First-principles data

At the r2SCAN+rVV10, for the best-conducting or the mean polarisation level, Hf3C2O in C2/m (remark: above a zero of ε1 at 2.43 eV that is too damped to count) shows a lowest plasmon resonance energy (max-conductivity or avg. polarization) of 19.65 eV.
At the r2SCAN, for the best-conducting or the mean polarisation level, MgZr2N (magnesium zirconium nitride) in R-3m (remark: above a zero of ε1 at 0.61 eV that is too damped to count) shows a lowest plasmon resonance energy (max-conductivity or avg. polarization) of 15.20 eV.
According to r2SCAN+rVV10, for the best-conducting or the mean polarisation, La2Sb in I4/mmm (remark: above a zero of ε1 at 2.02 eV that is too damped to count) has a lowest plasmon resonance energy (max-conductivity or avg. polarization) of 11.50 eV.
According to r2SCAN+rVV10, for the best-conducting or the mean polarisation, RaY2O2 (radium yttrium oxide) in I4/mmm (remark: above a zero of ε1 at 0.37 eV that is too damped to count) has a lowest plasmon resonance energy (max-conductivity or avg. polarization) of 11.38 eV.